Computed values

With DFT (PBEsol), we obtain for Hg4SeTe3 (space group I-42m) a lowest q = 0 optical phonon frequency ν_opt (minus sign if imaginary) of 18.17 cm^-1.